Simulation summary

[r²SCAN+U] monoclinic Ca1 Ni2 O4 (P2/c), at 300 kelvin: frequency ω at which the normalized cumulative κ_L reaches 50% = 82 cm⁻¹, frequency ω at which the normalized cumulative κ_L reaches 90% = 219 cm⁻¹